Simulation summary

Q: What does rev-vdW-DF2 give for a 3-layer stack of α-In2Se3-type Ga2Se3 (fourfold side down) in AbBcA BcCaB CaAbC stacking (site letters run upward through the stack, cations lowercase and anions uppercase) (remark: not checked against measurements; rough, as the gap is nearly or fully closed)?
A: The average electrostatic potential at the atoms of layer 2 relative to those of layer 1 (layers numbered from the bottom) is -563.9 mV and the average electrostatic potential at the atoms of layer 3 relative to those of layer 2 (layers numbered from the bottom) is -508.3 mV.

Task: estimate the HSE06 on r2SCAN+rVV10 geometries result for a 5-layer stack of InSe in AbbA BccB CaaC AbbA CaaC stacking (site letters run upward through the stack, cations lowercase and anions uppercase) (remark: not checked against measurements).
Answer: average electrostatic potential at the atoms of layer 2 relative to those of layer 1 (layers numbered from the bottom) 14.4 mV, average electrostatic potential at the atoms of layer 3 relative to those of layer 2 (layers numbered from the bottom) 1.7 mV, average electrostatic potential at the atoms of layer 4 relative to those of layer 3 (layers numbered from the bottom) -0.7 mV and average electrostatic potential at the atoms of layer 5 relative to those of layer 4 (layers numbered from the bottom) -13.6 mV

Q: What does rev-vdW-DF2 with spin-orbit coupling give for a 6-layer WS₂ film with layer sequence AbA BcB AbA BcB CaC BcB (anion sites in capitals, lettered from the bottom) (site letters run upward through the stack, cations lowercase and anions uppercase) (remark: not checked against measurements)?
A: The average electrostatic potential at the atoms of layer 2 relative to those of layer 1 (layers numbered from the bottom) is -50.7 mV, the average electrostatic potential at the atoms of layer 3 relative to those of layer 2 (layers numbered from the bottom) is 59.2 mV, the average electrostatic potential at the atoms of layer 4 relative to those of layer 3 (layers numbered from the bottom) is -60.2 mV, the average electrostatic potential at the atoms of layer 5 relative to those of layer 4 (layers numbered from the bottom) is -59.7 mV and the average electrostatic potential at the atoms of layer 6 relative to those of layer 5 (layers numbered from the bottom) is 50.7 mV.

Task: estimate the rev-vdW-DF2 with spin-orbit coupling result for a 4-layer stack of GaS in AbbA BccB CbbC AccA stacking (sites lettered from the bottom, anions in capitals) (remark: not checked against measurements).
Answer: average electrostatic potential at the atoms of layer 2 relative to those of layer 1 (layers numbered from the bottom) -7.8 mV, average electrostatic potential at the atoms of layer 3 relative to those of layer 2 (layers numbered from the bottom) 0.0 mV and average electrostatic potential at the atoms of layer 4 relative to those of layer 3 (layers numbered from the bottom) 7.8 mV